| Crystal | Case | Method | Energy relative to the unstrained structure [meV atom⁻¹] | Mean in-plane stress (negative in compression) [GPa] |
|---|---|---|---|---|
| calcite-type gallium borate | under biaxial strain of +2% in the (10-10) plane | r2SCAN | 8.106 | 7.292 |